DFT results

V-Cr-Mn compound VCr₂Mn (space group I4/mmm, #139), Ni_Mn center, on 1 of 8 sublattice sites / DFT (PBEsol) / ΔE_sub: 0.81 eV
Na2US3 (space group C2/m), (010) surface, 5.9 Å film / DFT (r2SCAN) (remark: doubtful) / EA: 2.75 eV
sodium lithium thallium chloride (Na₂LiTlCl₆) (space group R3, #146), V_Na⁰ center (site 1 of 2), 40-atom host supercell, chemical potentials taken from the elemental phases / SevenNet-0 (machine-learned potential) / formation energy E_f: 4.00 eV
R-phase bismuth ferrite, In_Fe center, on 1 of 8 sublattice sites / DFT (LDA) / net spin magnetic moment per cell: 5 μ_B / largest single-site spin moment (m_max): 3.631 μ_B